glassy Nb₂O₅, reaction Nb-O + H2 → Nb-H + H-O of one molecule with one Nb-O bond, at one 1.86 Å bond picked as typical, with the attacked Nb bonded to 6 O, and the leaving O to 2 Nb at an angle of 145° to the bond by r2SCAN+rVV10 (remark: a learned potential made the glass; other bonds change too; reducing the cations instead may be far more favourable; the attacked bond doesn't fully break) → zero-point correction to the transition-state energy (relative to the free gas and the empty glass) 0.10 eV, zero-point correction to the reaction energy (from the free gas and the empty glass) 0.24 eV
α-cristobalite SiO2(101) with 4.9 single silanols per nm², reaction Mg-O-H* + TiCl4 → Mg-O-TiCl3* + HCl (next cycle's ligand exchange; following O-H* + MgCp2 → O-Mg(C5H5)* + CpH and then O-Mg(C5H5)* + H2O → O-Mg(OH)* + CpH; the grafted Mg is bonded to two O and one OH of the surface), 1.63 nm² cell by r2SCAN+rVV10 (remark: the reference surface relaxed to a lower form; the starting fragment isn't quite the equation's) → zero-point correction to the transition-state energy (relative to the separated reactants) -0.13 eV, zero-point correction to the reaction energy (from the separated reactants to the separated products) -0.18 eV